Be2NiRe2Si [Cmcm], spin polarisation off by r²SCAN → volume 10.7 Å³/atom
O3SbTl [I213] by G0W0 with spin-orbit coupling → computed band gap 4.03 eV
Au3Ga4IrLa2 [P-4m2] by r²SCAN → formation energy -0.74 eV/atom
NaIrSe2 [P-3m1] by r2SCAN+rVV10 → density 7.66 g/cm³, cohesive energy 4.26 eV/atom
Fe2O9Sr3Te [P-3c1] by r²SCAN → computed least direct gap 2.27 eV
Au3Se2Tl [P-3m1] by HSE → formation energy -0.20 eV/atom
BaLi2Mg2Si2 [R-3m] by HSE → computed band gap 0.00 eV
CsPZn [P63/mmc] by r2SCAN+rVV10 → formation energy -0.55 eV/atom
K2ReBr6 [P21/c] by GGA-PBE → magnetic moment 0.00 μB/atom
Cl3Cs2Li [Cmcm] by r2SCAN+rVV10 → computed band gap 5.89 eV
MnNaO2 [I41/amd] by r2SCAN+U+rVV10 → magnetic moment 0.00 μB/atom
Rb3LaF6 [P42/mcm] by r²SCAN → formation energy -3.50 eV/atom
B2S4Zn [I-4] by GGA-PBE → density 3.20 g/cm³, energy above competing phases 50 meV/atom, cohesive energy 4.18 eV/atom
LiSrLaH6 [I4mm] by r2SCANh → volume 11.0 Å³/atom
Cu2CdGeTe4 [I-42m] by HSEsol → computed band gap 0.73 eV
KLiMg2H6 [C2/m] by HSE → formation energy -0.29 eV/atom
NiSi6Ti2 [Cmmm] by r²SCAN → density 4.32 g/cm³, energy above competing phases 13 meV/atom, cohesive energy 5.14 eV/atom, states at Fermi level 0.22 per eV per atom
AuGeLiMg [F-43m] by GGA-PBE → magnetic moment 0.00 μB/atom
Ba2LaO6Ta [Cmc21] by HSE → computed least direct gap 4.67 eV
IrMg2 [I4/mmm] by r²SCAN → formation energy -0.35 eV/atom
CrO6TiV2 [R3] by r2SCAN+rVV10 → magnetic moment 0.00 μB/atom
Co2SeI2 [I-4m2] by r2SCAN+rVV10 → density 5.22 g/cm³, cohesive energy 3.37 eV/atom
MgMnSe2 [Pnnm] by r²SCAN → density 4.85 g/cm³, cohesive energy 3.67 eV/atom
LaPRu [P4/nmm] by GGA-PBE → density 6.76 g/cm³, energy above competing phases 47 meV/atom, cohesive energy 5.84 eV/atom, states at Fermi level 0.17 per eV per atom
K3VO3(OH) [P21/m] by r2SCAN+U+rVV10 (remark: the magnetic order is undecided) → largest atomic moment 0.75 μB, magnetisation 0.09 T, lead of parallel spins over the best other order 0.0 meV per magnetic atom
GeSiH6Br2 [P-1] by r2SCAN+D4 → density 2.54 g/cm³, energy above competing phases 50 meV/atom
CsLuSe5Zn3 [R3m] by r2SCAN+rVV10 → density 5.83 g/cm³, energy above competing phases 42 meV/atom, cohesive energy 3.66 eV/atom
Re2CoN [P-6m2] by r²SCAN → shear modulus 145 GPa, Young's modulus 382 GPa
KCoFeO4 [Cc] by r²SCAN → largest atomic moment 3.22 μB, magnetisation 0.00 T, lead of parallel spins over the best other order -670 meV per magnetic atom
Ba(OH)F·H2O [Pmc21] by r2SCAN+rVV10 → formation energy -2.07 eV/atom
Ag2CaF8Zr [I-4] by r²SCAN → mass that the first step gives off as F2 2.3 %
C6FeMnN6 [Fm-3m] by r²SCAN → magnetic moment 0.21 μB/atom